DFT results

Crystal & Space group & Case & Theory & Remark & Result \\
\hline
yttrium orthoaluminate (YAlO₃) & R-3c & +2.25% biaxial strain in the (0001) plane & SevenNet-0+D3(BJ) (machine-learned potential) & - & energy relative to the unstrained structure 14.14 meV per atom; direction-averaged in-plane stress σ_ip (positive for tension) 9.714 GPa \\
monoclinic hafnium oxide & - & +0.75% biaxial strain in the (001) plane & DFT-PBEsol & - & energy relative to the unstrained structure 1.603 meV per atom; direction-averaged in-plane stress σ_ip (positive for tension) 3.234 GPa \\
C15 MgZn₂ & - & -3% biaxial strain in the (001) plane, other dimensions held & PET-OMAD-S (machine-learned potential) & - & energy relative to the unstrained structure 15.16 meV per atom; direction-averaged in-plane stress σ_ip (positive for tension) -5.480 GPa \\
Ga4PAs3 & Amm2 & +3% biaxial strain in the (001) plane & DFT-PBEsol & - & energy relative to the unstrained structure 13.94 meV per atom; direction-averaged in-plane stress σ_ip (positive for tension) 3.260 GPa \\
WSiGe & P3₂12 & +0.75% uniaxial strain along [0001] & r²SCAN+D3(BJ)-ATM & - & energy relative to the unstrained structure 0.779 meV per atom; uniaxial tensile stress (negative in compression) 2.359 GPa \\
CoPd₂NiGe₄ & Pm & +1.5% uniaxial strain along [001] & SevenNet-0 (machine-learned potential) & doubtful: it relaxed to a cell whose proportions differ from the given one's by over 8% & energy relative to the unstrained structure 0.622 meV per atom; uniaxial tensile stress (negative in compression) 0.910 GPa \\
cadmium telluride (CdTe) & - & +2% biaxial strain in the (111) plane & DFT-r2SCAN & - & energy relative to the unstrained structure 5.753 meV per atom; direction-averaged in-plane stress σ_ip (positive for tension) 1.382 GPa \\
2H-SiC & P63mc & +0.5% uniaxial strain along [0001] & DFT-PBE & - & energy relative to the unstrained structure 0.415 meV per atom; uniaxial tensile stress (negative in compression) 2.598 GPa \\
CuHFCl & R3m & +2% biaxial strain in the (0001) plane, other dimensions held & r²SCAN+D4 & - & energy relative to the unstrained structure 4.053 meV per atom; direction-averaged in-plane stress σ_ip (positive for tension) 1.860 GPa \\
Fe₇Ni & Im-3m & +3% uniaxial strain along [110] & EAM (force field) & - & energy relative to the unstrained structure 6.472 meV per atom; uniaxial tensile stress (negative in compression) 5.983 GPa \\
In₂GaP₃ & Imm2 & +1.12% shear strain between [010] and [100] & DFT-PBEsol & - & energy relative to the unstrained structure 0.230 meV per atom; τ_shear 0.276 GPa \\
SnGe2Se3 & P-3m1 & +1% biaxial strain in the (0001) plane, other dimensions held & DFT-PBE & - & energy relative to the unstrained structure 1.713 meV per atom; direction-averaged in-plane stress σ_ip (positive for tension) 1.199 GPa \\